Computed values

MACE-MPA-0 (machine-learned potential) run on Li3Si2 (P4/mbm, tetragonal) finished: V/N = 15.4 Å3/atom
MACE-MPA-0+D3(BJ) (machine-learned potential) run on Al2NP (R3m) finished: arithmetic mean of the Voigt and Reuss shear moduli = 51.19 GPa, modulus of elasticity (Hill average) = 133.7 GPa, C11 = 172.3 GPa, C12 = 76.49 GPa, C13 = 71.48 GPa, C33 = 268.8 GPa
revPBE run on Ga2AlN3 (Imm2, orthorhombic), (0 1 0) slab, film 14.3 angstroms in thickness finished: CBM depth below vacuum = 3.66 eV
LDA run on orthorhombic nickel germanide finished: electronic DOS in a window of about ±0.2 eV centered on the Fermi energy = 0.304 states/eV per atom